DFT results

Task: estimate the DD-PBE0 on HSE06 geometries result for S on N's site next to a vacancy of Ga in wurtzite GaN (space group P63mc) (charge +1, spin 3/2, about C3v symmetry, nucleus: Ga with 3 N at 1.92 to 1.93 Å and 1 S at 2.29 Å, 3.32 Å from the atom with the most spin, mean of 3 alike) (remark: the ground state is unsure; the isotropic part lacks core polarization).
Answer: isotropic hyperfine parameter a(⁶⁹Ga) -0.24 MHz and dipolar hyperfine coupling T(⁶⁹Ga) (A∥ = A_iso + 2T) 1.03 MHz

Task: estimate the DD-PBE0 on HSE06 geometries result for the Ca_Ga–Li_Ga complex in beta-gallium oxide (charge 0, spin 1/2, on the Ga site with 4 O at a mean 1.84 Å and the Ga site with 6 O at a mean 2.00 Å, about C1 symmetry, nucleus: Ga with 4 O at 1.79 to 2.00 Å, 2.77 Å from the atom with the most spin) (remark: the isotropic part lacks core polarization).
Answer: isotropic hyperfine parameter a(⁶⁹Ga) -26.9 MHz and dipolar hyperfine coupling T(⁶⁹Ga) (A∥ = A_iso + 2T) 1.43 MHz